| Compound | Space group | Theory | Remark | Configurational energy (I41/amd ordering taken as zero) [meV per atom] |
|---|---|---|---|---|
| Pb2STe | Cmmm | DFT-HSE06 | - | -24.96 |
| La2BiTe | Cmme | DFT-HSE06 | doubtful: it includes the strain energy of another functional's geometry | 2.309 |
| NaBiS2 | Cmmm, orthorhombic | PBEsol+D3(BJ) | doubtful: it includes the strain energy of another functional's geometry | -11.96 |
| Cd2SSe | C2/m, monoclinic | MS0 | doubtful: it includes the strain energy of another functional's geometry | 0.533 |